First-principles data

When gaseous Hf(OiPr)3 (name: triisopropoxohafnium) is calculated with r²SCAN-D4//ωB97X-D3(BJ) (remark: not checked against measurements), the first vertical ionization energy is 6.12 eV, the AIE is 5.70 eV, the VEA is 0.19 eV, the EA_ad is 0.23 eV and the anion vertical electron detachment energy (VEDE) is 0.30 eV.

When gaseous CuEt (name: ethylcopper) is calculated with B2GP-PLYP-D3(BJ)//ωB97X-D3(BJ) (remark: not checked against measurements), the first vertical ionization energy is 8.42 eV, the AIE is 8.16 eV, the VEA is 0.27 eV, the EA_ad is 0.31 eV and the anion vertical electron detachment energy (VEDE) is 0.35 eV.

We ran ωB97M-V//ωB97X-D3(BJ) on gaseous H2O (name: water) and found that its first vertical ionization energy is 12.65 eV.

We ran ωB97M-V//ωB97X-D3(BJ) on gaseous Rh(PMe3) (name: (trimethylphosphine)rhodium) (remark: not checked against measurements) and found that its first vertical ionization energy is 6.29 eV and its AIE is 6.09 eV.